wurtzite GaN (P63mc), interstitial O, neutral
functional: HSE06
on-site force constant of O along the softest direction: 2.3 eV/Å²
intermediate principal value of the onsite force-constant tensor Φ_ii of the oxygen atom: 18.2 eV/Å²
O self-force constant along the stiffest principal axis: 44.4 eV/Å²

zinc-blende InP, O_P defect, uncharged, spin magnetic moment 1 μ_B
functional: HSE06
on-site force constant of O along the softest direction: 4.1 eV/Å²
intermediate principal value of the onsite force-constant tensor Φ_ii of the oxygen atom: 4.1 eV/Å²
O self-force constant along the stiffest principal axis: 4.5 eV/Å²

zinc-blende BP (F4̄3m), O_P defect, uncharged, spin magnetic moment 1 μ_B
functional: PBEsol
remark: from a small supercell, whose images affect the defect strongly
on-site force constant of O along the softest direction: 7.8 eV/Å²
intermediate principal value of the onsite force-constant tensor Φ_ii of the oxygen atom: 14.7 eV/Å²
O self-force constant along the stiffest principal axis: 14.7 eV/Å²

zinc-blende BAs, O_As defect, q = -1, 2S = 2, with off-center relaxation of O
functional: PBEsol
remark: from a small supercell, whose images affect the defect strongly
on-site force constant of O along the softest direction: 4.6 eV/Å²
intermediate principal value of the onsite force-constant tensor Φ_ii of the oxygen atom: 10.0 eV/Å²
O self-force constant along the stiffest principal axis: 37.9 eV/Å²